First-principles data

a-InGaZnO4 (low density, 5.24 g/cc), Zn atom (bonded to 4 O; 3.42 Å from the defect) at interstitial H (charge -1; as H on metal; nearest metals Zn at 1.6 Å, In at 2.0 Å, Ga at 2.9 Å, Ga at 3.1 Å and In at 3.3 Å); r2SCAN (remark: such values missed their lab check; a learned potential made the glass; usually not the lowest form at this charge); ⁶⁷Zn quadrupolar coupling constant C_Q 18.2 MHz; electric-field-gradient (EFG) asymmetry η 0.37
alpha-quartz silica (P3221), H interstitial paired with a substitutional B impurity at the Si site, charge -1, spin 1/2, about C1 symmetry, nucleus: B with 4 O at 1.46 to 1.47 Å, part of the defect, 2.69 Å from the atom with the most spin; HSE06 (remark: this charge is never the stable one); boron-11 quadrupole coupling constant (QCC) 0.14 MHz; spin density integrated over the atom's Voronoi cell 0.000 electrons